TiNbRuAl (F-43m), under 7.5 GPa pressure by revTPSS → density of states within about 0.2 eV of the Fermi level 1.191 states/eV per atom, mean Fermi velocity 2.629 10⁵ m/s
GeBiSbSe<sub>4</sub> (I-4m2) by DFT (LDA) → volume 25.7 Å³ per atom
GeBiSb<sub>3</sub>Te<sub>7</sub> (P3m1), (0001) biaxial strain, ε = -2.4% by HSE06@PBE → theoretical smallest direct gap 0.479 eV
Ge<sub>7</sub>C (P3m1) by PET-OMat-S (machine-learned potential) → shear modulus (Hill average) 43.48 GPa, Young's modulus (Hill average) 107.0 GPa, elastic constant C11 120.8 GPa, elastic constant C12 44.80 GPa, elastic constant C13 25.11 GPa, elastic constant C33 164.1 GPa
GaN (gallium nitride) by GW (G₀W₀@PBE) → theoretical smallest direct gap 2.826 eV [expt.: band gap 3.44 eV (hexagonal, 298 K)]
Sn<sub>2</sub>CO<sub>6</sub> (C2) by DFT-PBE → mean electron mass 0.42 electron masses
PtFe (R-3m), -3% biaxial strain in (0001), no Poisson relaxation by DFT-PBEsol (remark: not the ground state) → density of states within about 0.4 eV of the Fermi level 1.208 states/eV per atom, largest spin moment on one atom 2.140 μB, mean in-plane stress, positive in tension -19.57 GPa [expt.: unstrained PtFe (CuAuI type, P4/mmm): ordered moment 2.8 μB (for Fe, 300 K, atomically ordered)]
ordered TiSi<sub>0.5</sub>Ge<sub>0.5</sub> (Pmmm) by DFT-PBE → lattice constant a 3.666 Å, lattice constant b 3.792 Å, lattice constant c 4.441 Å, density 5.284 g/cm³, mean distance to the nearest neighbour 2.637 Å